Computed values

DFT (PBEsol) predicts that CoPdPt6Ge4 (Pm) has a mean distance from the Co site to its 11 nearest neighbours of 2.775 Å.